reaction CH3C(CH)O* + O* → CH3C(C)O* + OH* on the Rh(111) surface by harmonic transition-state theory on r2SCAN+rVV10//rev-vdW-DF2 (remark: the same calculation in rev-vdW-DF2 missed its lab check on barriers; the slab's lower magnetic state isn't used) => log10 of the forward rate constant in s⁻¹ (200 °C, per site at unit coverages) -1.7, log10 of the forward rate constant in s⁻¹ (300 °C, per site at unit coverages) 0.9, log10 of the forward rate constant in s⁻¹ (400 °C, per site at unit coverages) 2.7, log10 of the backward rate constant in s⁻¹ (300 °C, per site at unit coverages) 2.3
the reaction RuO(OH)* → RuO* + OH* on Al-terminated RuAl(100) by harmonic transition-state theory on rev-vdW-DF2 (remark: this method missed its lab check on barriers) => log10 of the forward rate constant in s⁻¹ (200 °C) 6.8, log10 of the forward rate constant in s⁻¹ (300 °C) 7.8, log10 of the forward rate constant in s⁻¹ (400 °C) 8.5, log10 of the backward rate constant in s⁻¹ (300 °C, per site at unit coverages) 8.3